First-principles data

GdTi14Ge16TaO48 in R3 was studied in r2SCAN+U+rVV10, where its shear modulus μ equals 28 GPa and its Young's modulus E equals 70 GPa.
Within PBEsol, Zr2Ir3AlGe in R3m is found to have a shear modulus μ of 85 GPa and a Young's modulus E of 223 GPa.
cuspidine-type Pr4Ga2O9 was studied in r2SCAN, where its shear modulus μ equals 53 GPa and its Young's modulus E equals 138 GPa.
Within r2SCAN+rVV10, W2Se3S in P6_3/mmc is found to have a shear modulus μ of 39 GPa and a Young's modulus E of 93 GPa.
TaSiSb in P4/nmm was studied in r2SCAN, where its shear modulus μ equals 104 GPa and its Young's modulus E equals 252 GPa.
Mg12AlB17O39 in I-4 was studied in r2SCAN, where its shear modulus μ equals 86 GPa and its Young's modulus E equals 221 GPa.
ZnGa4As4Te in I-4 was studied in r2SCAN, where its shear modulus μ equals 40 GPa and its Young's modulus E equals 100 GPa.
SrFeIr3In2Ge4 in Cm was studied in r2SCAN, where its shear modulus μ equals 73 GPa and its Young's modulus E equals 182 GPa.
Within r2SCAN, CsRe2O6 in Cmmm is found to have a shear modulus μ of 54 GPa and a Young's modulus E of 136 GPa.
Within r2SCAN+rVV10, NiTiTe3 in P6_3mc is found to have a shear modulus μ of 18 GPa and a Young's modulus E of 48 GPa.
L12 TiPt3 in Pm-3m was studied in r2SCAN, where its shear modulus μ equals 117 GPa and its Young's modulus E equals 306 GPa.
Within r2SCAN, RbTa22Nb4S4 in P4/mmm is found to have a shear modulus μ of 40 GPa and a Young's modulus E of 107 GPa.
Within r2SCAN+rVV10, Ca3Ag2Sn2P4 in P-3m1 is found to have a shear modulus μ of 21 GPa and a Young's modulus E of 56 GPa.
CsSrRu4As4 in P4/mmm was studied in r2SCAN+rVV10, where its shear modulus μ equals 35 GPa and its Young's modulus E equals 89 GPa.
Ac5Sb4F3 in P-1 was studied in r2SCAN+rVV10, where its shear modulus μ equals 32 GPa and its Young's modulus E equals 80 GPa.
Gd25Mo3O48 in R-3 was studied in r2SCAN, where its shear modulus μ equals 56 GPa and its Young's modulus E equals 150 GPa.